{"compound": "LiCu₃O₂", "space_group": "R3̄m, rhombohedral", "method": "GGA-PBEsol", "V/N [Å3/atom]": 12.4}